Simulation summary

| Crystal | Symmetry | Case | Functional | Remark | Result |
|---|---|---|---|---|---|
| amorphous Al2O3/amorphous In3GaZn2O8 heterostructure | - | O atom (bonded to 2 Al at 1.82 to 1.91 Å, 1 In at 2.16 Å and 1 Zn at 2.18 Å; 2.5 Å from the defect's centre; 0.6 Å into the amorphous Al2O3 from the interface) at an O vacancy (charge +2; 0.4 Å into the amorphous Al2O3 from the interface) in a stack | r2SCAN ΔSCF on HSE06 geometries | atoms' shifts narrowly missed their lab check; one small model of the interface; includes a wider rearrangement of the stack | O 1s chemical shift from the average binding energy in the bulk-like region of the amorphous Al2O3 in the absence of the defect 0.45 eV |
| zircon (ZrSiO4) | - | La–N complex (La_Zr–N_O), charge +1, spin 1/2, about C1 symmetry, nucleus: Zr with 8 O at 2.08 to 2.33 Å, 4.25 Å from the atom with the most spin | r2SCAN on HSE06 geometries | a lower, rearranged state exists | CQ(⁹¹Zr) -30.9 MHz; N↑ − N↓ in the atom's Voronoi cell 0.006 electrons |
| reaction [MoOF(OH)3(H2O)]⁻(aq) ⇌ [MoOF(OH)4]²⁻(aq) + H⁺(aq) | - | - | r2SCAN-D4/SMD//B3LYP-D4 with 12 explicit outer waters | the same calculation in ωB97M-V/SMD missed its lab check; the method's mean absolute error on like measurements is 2.6 log units | pKa (25 °C) 7.8 |
| clean GaN(10-10) surface | - | ordered monolayer of the carboxylic acid C12H24O3 (R-COOH → RCOO* + H*, R = 11-hydroxyundecyl, H* on a surface anion), surface density 2.43 molecules per nm², 2 in each cell | r2SCAN+rVV10 on rev-vdW-DF2 geometries | not checked against measurements | SAM formation energy per molecule vs the unfunctionalized surface and gas-phase precursor (negative if exothermic) -4.57 eV |
| an interstitial N2 molecule in amorphous Ga-Zn oxide (Ga:Zn = 5:1) | - | mean over sites beside voids, Fermi level at the conduction band minimum, against N2 gas | r2SCAN | a learned potential made the glass; not checked against measurements; without dispersion | formation energy of the defect in the 0 charge state 1.01 eV |
| bare W(110) | - | ordered monolayer of the carboxylic acid C13H23F3O2 (R-COOH → RCOO* + ½ H2, R = 12,12,12-trifluorododecyl), 3.54 molecules per nm², 1 per cell | BEEF-vdW on rev-vdW-DF2 geometries | not checked against measurements | work function Φ of the uncoated substrate 5.06 eV |
| chd adsorbed on Mo(110) precovered with 5.3 Br per nm² | - | 1.12 nm² cell, chd: 1,3-cyclohexadiene | rev-vdW-DF2 | the layer rearranges into a higher form than its reference, and a lower one may exist | net QTAIM charge on the adsorbate -0.91 e; work function shift upon adsorption -0.16 eV; highest unscaled harmonic adsorbate frequency ω_max 3037 cm⁻¹ |
| amorphous In-Ga-Zn-O (In:Ga:Zn = 5:1:6) | - | Ga atom (bonded to 4 O; 3.92 Å from the defect) at an O vacancy (charge 0; the missing O was bonded to 4 Zn; nearest metals Zn at 1.6 Å, Zn at 1.6 Å, Zn at 1.7 Å, Zn at 2.1 Å and Ga at 3.5 Å) | r2SCAN | such values missed their lab check; a learned potential made the glass | ⁷¹Ga quadrupolar coupling constant C_Q -11.0 MHz; electric field gradient asymmetry parameter 0.57 |
| elementary step SiI4* → SiI3* + I* at the Si/Ti-terminated (0001) surface of Ti5Si3 | - | - | rev-vdW-DF2 | this method missed its lab check; the program warned about an electronic state; an earlier saddle may be higher; it probably has a faster way to split; no saddle, and the path may rise further | E_max(proposed path) − E(adsorbed reactant) 0.00 eV; peak energy of the proposed reaction pathway with respect to the gaseous reactant -2.30 eV |
| (OH + H)/Si(100)-(2×1) with one pair on every dimer and all pairs oriented alike along the row | - | band of the bend of OH bonded to Si (one mode per cell) at the reacting site after the step O-H* + Hf(NEtMe)4 → O-Hf(NEtMe)3* + HNEtMe, simulation cell of 1.2 nm² | r2SCAN+rVV10 | not checked against measurements; the product may have lower forms | surface-normal component of the infrared intensity per cell 14 km/mol |
| amorphous In-Ga-Zn-O (In:Ga:Zn = 2:1:3) | - | In atom (bonded to 5 O; 2.29 Å from the defect) at an O vacancy (charge +2; the missing O was bonded to 3 In and 1 Zn; nearest metals In at 2.3 Å, In at 2.3 Å, In at 2.4 Å, Zn at 2.8 Å and Zn at 3.3 Å) | r2SCAN | not checked against measurements; a learned potential made the glass; without the cell's charged background, about 0.2 eV higher per unit of positive charge; with the core hole its sign may differ | initial-state In 1s binding energy relative to the average for indium in the defect-free film 0.21 eV; initial-state ΔBE(In 1s) vs. the same atom without the defect 0.05 eV |
| hydroxylated m-HfO2(-111) with terminal and bridging OH coverages of 2.3 and 2.3 nm⁻² | - | surface Hf atom (bonded to 6 O, and to O of the adsorbate; 1.6 Å below the adsorbate-free surface's top heavy atom; one of 3 alike) beside intact adsorbed Co(CO)3(NO), adsorption density 0.76 nm⁻² | r2SCAN ΔSCF on r2SCAN+rVV10 geometries | its lab check passed, but had no case like this; a bond of the surface opens; less sure for a transition metal in a compound | XPS chemical shift of Hf 4f7/2 from the substrate component 0.18 eV; initial-state Hf 4f7/2 chemical shift referenced to the substrate signal 0.14 eV; Hf 4f7/2 final-state shift vs. the substrate line 0.04 eV |
| the reaction Ir(CH2CHCH2)(CO)3* → Ir(CO)3* + CH2CHCH2* on Ir(211) precovered with 5.5 H per nm² | - | 1.82 nm² cell | harmonic transition-state theory on rev-vdW-DF2 | this method missed its lab check on clean surfaces' barriers; the barrier may be far too high, as the path may not begin at the reactant's lowest pose; may be too fast, as any rise to the separated fragments isn't counted | log10 of the reactive sticking coefficient at 300 °C, neglecting site blocking by the layer 0.0 |
| amorphous In-Ga-O with In:Ga = 3:1 | - | In atom (bonded to 6 O and 1 H; to 6 O without the defect; 2.32 Å from the defect) at interstitial H (charge -1; as H on metal; nearest metals In at 1.8 Å, In at 2.3 Å, Ga at 2.4 Å, Ga at 2.6 Å and Ga at 2.9 Å) | LAK on r2SCAN geometries | such values missed their lab check, which had only other elements; a learned potential made the glass; it may ionize in a larger cell; usually not the lowest form at this charge | ¹¹⁵In quadrupolar coupling constant C_Q 244 MHz |
| cristobalite-like GeSe2 | I-42d, tetragonal | substitutional Nb impurity at the Ge site | r2SCAN+rVV10 | - | net atomic charge of Nb from Bader analysis, defect charge state +1 1.71 e; net atomic charge of Nb from Bader analysis, defect charge state 0 1.59 e; net atomic charge of Nb from Bader analysis, defect charge state -2 1.59 e |
| amorphous SiO2 with 4.1 OH per nm² | - | etch step (*O)3Si(OH) + HF(g) + H2O(g) → (*O)2SiF(OH) + *OH + H2O(g) (HF breaking the Si-O back bond, with H2O as the proton's relay), at a site where one Si atom starts bonded to O at 1.60, O at 1.63, O at 1.64, O at 1.64 Å, 1.45 nm² cell | transition-state theory on ωB97M-V//r2SCAN+rVV10 | r2SCAN+rVV10 missed its lab check on barriers; a higher saddle may lie on the way; one patch of a glass that a learned potential made; one site of one small amorphous model; the products lie above the transition state; the surface is metastable, as it has a lower form | log10 of the first-order rate constant in s⁻¹ for reaction of the adsorbed reactant at 25 °C -4.2; log10 of the first-order rate constant in s⁻¹ for reaction of the adsorbed reactant at 250 °C 3.0; log10 of the first-order rate constant in s⁻¹ for reaction of the adsorbed reactant at 600 °C 6.8 |
| CO adsorbed on the clean Re(0001) surface | - | molecularly adsorbed at 0.95 per nm² | vdW-DF2 | the same calculation in r2SCAN+rVV10 missed its lab check | binding energy to the surface (negative if bound) -1.22 eV |
| Ge(001)-(2×1) with all other surface sites capped by Cl | - | reaction SnCl4(g) → SnCl3* + Cl* (dissociative adsorption) at the two atoms of one dimer (bare Ge and bare Ge), surface supercell of 2.56 nm² | r2SCAN+rVV10 | - | d_Sn-Ge (new bond, final state) 2.66 Å; d_Cl-Ge (new bond, final state) 2.16 Å |
| diamond (C) | - | substitutional Se dopant, charge -1, spin 1/2, about Cs symmetry, nucleus: C with 3 C at 1.51 to 1.52 Å and 1 Se at 1.87 Å, 1.87 Å from the atom with the most spin, the higher in isotropic coupling's size of 2 such | r2SCAN on HSE06 geometries | this charge is never the stable one; probably depends on the cell's size | N↑ − N↓ in the atom's Voronoi cell 0.087 electrons |
| AlN | - | S–vacancy complex (S_N–V_Al), charge 0, spin 1, about Cs symmetry, nucleus: Al with 4 N at 1.88 to 1.89 Å, 1.88 Å from the atom with the most spin, mean of 2 alike | HSE06 | the isotropic part lacks core polarization | smallest-magnitude principal value of the ²⁷Al hyperfine tensor -13.7 MHz; intermediate-magnitude principal component of A(²⁷Al) -15.2 MHz; principal ²⁷Al hyperfine coupling of largest magnitude -15.3 MHz |
| amorphous In-Zn-O with In:Zn = 1:3 | - | O atom (bonded to 2 In and 1 Zn; 3.97 Å from the defect) at an O vacancy with one H 2.2 Å away (charge -1; as H on metal; the missing O was bonded to 1 In and 3 Zn; the metals nearest to the vacant site are Zn at 1.6 Å, In at 1.9 Å, Zn at 2.1 Å, Zn at 2.2 Å and Zn at 3.2 Å) | r2SCAN | such values missed their lab check; a learned potential made the glass; the structure isn't a minimum in HSE06; it may ionize in a larger cell; metals trap two of the electrons, and in HSE06 such forms are almost never as stable as charge +1; the sign means little, as η is near 1 | electric quadrupole coupling constant C_Q of the O-17 nucleus 3.87 MHz; electric field gradient asymmetry parameter 0.91 |
| MoN(PF3)* → MoN* + PF3* on the Mo/N-terminated β-Mo2N(001) surface | - | - | harmonic transition-state theory on RPBE//rev-vdW-DF2 | a ligand is bound by another atom than usual; no saddle was found on the path | log10 of the forward rate constant in s⁻¹ at 200 °C 12.7; log10 of the forward rate constant in s⁻¹ at 300 °C 12.9; log10 of the forward rate constant in s⁻¹ at 400 °C 13.1 |
| reaction Zr(CH3O)(MeCp)2(CH3)* + H* → Zr(CH3O)(MeCp)(CH3)* + MeCpH* on Al-terminated D023-ZrAl3(110) | - | MeCpH: 1-methylcyclopentadiene | harmonic transition-state theory on RPBE//rev-vdW-DF2 | the path may rise further; only an estimate, as no saddle converged | log10 of the forward reaction rate per site in s⁻¹ at unit coverages and 200 °C -6.8; log10 of the forward reaction rate per site in s⁻¹ at unit coverages and 300 °C -3.2; log10 of the forward reaction rate per site in s⁻¹ at unit coverages and 400 °C -0.8; lg(k_rev/s⁻¹) at 300 °C, site-normalised, unit coverages -4.5 |
| 4H-SiC | P63mc | Ti on Si's site next to interstitial O, 4H polytype, charge +1, spin 1/2, on the quasi-cubic site of Si, about Cs symmetry, nucleus: C with 3 Si at 1.86 to 1.89 Å and 1 Ti at 2.01 Å, 3.03 Å from the atom with the most spin | r2SCAN on HSE06 geometries | in a test radical the isotropic part was over 25% off the all-electron value | A_iso(¹³C) 6.83 MHz; ¹³C anisotropic hyperfine parameter b (A∥ = a + 2b) 4.33 MHz |